{"compound": "TiPdO4", "space_group": "I4_1md, tetragonal", "method": "DFT (r2SCAN)", "K/G": 2.75, "longitudinal sound velocity [km s⁻¹]": 7.69, "transverse wave speed c_T [km s⁻¹]": 3.81, "average sound velocity [km s⁻¹]": 4.27, "Debye temp. [K]": 580, "minimum phonon thermal conductivity [W/m-K]": 1.8}
{"compound": "Ag2MnSnTe4", "space_group": "I-42m", "method": "r2SCAN+rVV10", "K/G": 3.61, "longitudinal sound velocity [km s⁻¹]": 3.23, "transverse wave speed c_T [km s⁻¹]": 1.45, "average sound velocity [km s⁻¹]": 1.64, "Debye temp. [K]": 153, "minimum phonon thermal conductivity [W/m-K]": 0.34}
{"compound": "Nb4GaB", "space_group": "P4/mcc", "method": "DFT (r2SCAN)", "remark": "metallic, and in good metals electrons carry most of the heat", "K/G": 1.67, "longitudinal sound velocity [km s⁻¹]": 6.60, "transverse wave speed c_T [km s⁻¹]": 3.80, "average sound velocity [km s⁻¹]": 4.22, "Debye temp. [K]": 506, "minimum phonon thermal conductivity [W/m-K]": 1.3}
{"compound": "Mn2AsTe", "space_group": "P-6m2, hexagonal", "method": "DFT (r2SCAN)", "remark": "metallic, and in good metals electrons carry most of the heat", "K/G": 2.93, "longitudinal sound velocity [km s⁻¹]": 3.88, "transverse wave speed c_T [km s⁻¹]": 1.88, "average sound velocity [km s⁻¹]": 2.11, "Debye temp. [K]": 229, "minimum phonon thermal conductivity [W/m-K]": 0.56}
{"compound": "CaMnTe2", "space_group": "P-3m1", "method": "r2SCAN+rVV10", "K/G": 1.78, "longitudinal sound velocity [km s⁻¹]": 4.05, "transverse wave speed c_T [km s⁻¹]": 2.29, "average sound velocity [km s⁻¹]": 2.55, "Debye temp. [K]": 250, "minimum phonon thermal conductivity [W/m-K]": 0.52}
{"compound": "Sr2Ga3Si", "space_group": "Fmmm", "method": "DFT (r2SCAN)", "remark": "metallic, and in good metals electrons carry most of the heat", "K/G": 1.15, "longitudinal sound velocity [km s⁻¹]": 5.01, "transverse wave speed c_T [km s⁻¹]": 3.18, "average sound velocity [km s⁻¹]": 3.50, "Debye temp. [K]": 357, "minimum phonon thermal conductivity [W/m-K]": 0.74}
{"compound": "Sc3Ru3AsP2", "space_group": "P-62m", "method": "DFT (r2SCAN)", "remark": "metallic, and in good metals electrons carry most of the heat", "K/G": 1.81, "longitudinal sound velocity [km s⁻¹]": 6.76, "transverse wave speed c_T [km s⁻¹]": 3.81, "average sound velocity [km s⁻¹]": 4.24, "Debye temp. [K]": 507, "minimum phonon thermal conductivity [W/m-K]": 1.3}
{"compound": "NaCl-type BiEr", "method": "r2SCAN+rVV10", "remark": "metallic, and in good metals electrons carry most of the heat", "K/G": 1.58, "longitudinal sound velocity [km s⁻¹]": 3.35, "transverse wave speed c_T [km s⁻¹]": 1.96, "average sound velocity [km s⁻¹]": 2.18, "Debye temp. [K]": 208, "minimum phonon thermal conductivity [W/m-K]": 0.42}
{"compound": "Ba5Pd2Ga", "space_group": "I4/mcm", "method": "DFT (r2SCAN)", "remark": "metallic, and in good metals electrons carry most of the heat", "K/G": 2.48, "longitudinal sound velocity [km s⁻¹]": 2.56, "transverse wave speed c_T [km s⁻¹]": 1.31, "average sound velocity [km s⁻¹]": 1.47, "Debye temp. [K]": 131, "minimum phonon thermal conductivity [W/m-K]": 0.26}
{"compound": "SnBa2", "space_group": "Pnma, orthorhombic", "method": "DFT (r2SCAN)", "K/G": 1.89, "longitudinal sound velocity [km s⁻¹]": 2.74, "transverse wave speed c_T [km s⁻¹]": 1.53, "average sound velocity [km s⁻¹]": 1.70, "Debye temp. [K]": 143, "minimum phonon thermal conductivity [W/m-K]": 0.26}
{"compound": "ordered Ba0.5Sr0.5Fe2O4", "space_group": "P-31m, trigonal", "method": "r2SCAN+U", "K/G": 2.73, "longitudinal sound velocity [km s⁻¹]": 5.55, "transverse wave speed c_T [km s⁻¹]": 2.75, "average sound velocity [km s⁻¹]": 3.09, "Debye temp. [K]": 374, "minimum phonon thermal conductivity [W/m-K]": 1.0}
{"compound": "ordered Zn2Ga2.5Al0.5", "space_group": "P-1, triclinic", "method": "DFT (r2SCAN)", "remark": "metallic, and in good metals electrons carry most of the heat", "K/G": 3.27, "longitudinal sound velocity [km s⁻¹]": 3.87, "transverse wave speed c_T [km s⁻¹]": 1.80, "average sound velocity [km s⁻¹]": 2.03, "Debye temp. [K]": 234, "minimum phonon thermal conductivity [W/m-K]": 0.62}